Computed values

monoclinic indium gallium zinc oxide (InGaZnO4) (#10), Fe substituting for Ga (Fe_{Ga}), Ga and Zn ordered in rows, charge 0, spin 5/2, about Cs symmetry, nucleus: Ga with 5 O at 1.87 to 2.17 Å, 3.31 Å from the atom with the most spin, mean of 2 alike by DD-PBE0 on HSE06 geometries => ⁶⁹Ga quadrupolar coupling constant CQ 10.8 MHz, Voronoi spin population of the atom 0.006 electrons